Computed values

| Crystal | Space group | Case | Method | Remark | Result |
|---|---|---|---|---|---|
| GeMoSi₃W | Pm | - | optB88-vdW | - | volume 14.3 Å³ per atom |
| NiCoO2 | R-3m | Cu substituting for Co, 1 in 7 | DFT (PBEsol) | - | substitution energy 1.69 eV |
| GeSe2 | Fdd2 | (010) surface, 16.1 Å film | r2SCAN meta-GGA | doubtful: it includes the strain energy of another functional's geometry | surface formation energy 0.25 J/m² |
| HfN₄NbZr₂ | P-6m2 | - | MACE-MPA-0 (machine-learned potential) | without LO-TO splitting | highest optical phonon frequency at Γ 616 1/cm |
| Pt2SSe3 | P3m1 | Cl substituting for S, 1 in 4 | PBE+D3(BJ) | - | mean density of states in a window of roughly ±0.4 eV centred on EF 0.296 states/eV per atom |
| Co₂IrPt | I-4m2 | (100)-oriented surface, thickness t = 3.7 Å | DFT (PBE) | - | total magnetic moment per atom 1.18 μ_B/atom |
| BiGd₂O₂ | I4/mmm | (101)-oriented surface, thickness t = 11.2 Å | DFT (PBEsol) | - | total magnetic moment per atom 2.79 μ_B/atom |
| Al₃CuPt | P3m1 | - | PET-MAD-S 1.6 (machine-learned potential) | - | E_f -0.67 eV atom⁻¹ |